At the DFT (r2SCAN) level, monoclinic HfN5Ti3V [Cm, monoclinic] shows a unit-cell edge length a of 10.01 Å, a lattice constant b of 3.037 Å, a cell length c of 7.435 Å, a crystal density of 7.476 g/cc, a nearest-neighbor distance averaged over all atoms of 2.073 Å and an angle between the a and c axes of the conventional cell of 119.5 °.

At the DFT (PBE) level, Pb2Sn2S3Te [Pmmm] shows a unit-cell edge length a of 4.291 Å, a lattice constant b of 6.095 Å, a cell length c of 8.606 Å, a crystal density of 6.460 g/cc and a nearest-neighbor distance averaged over all atoms of 2.987 Å.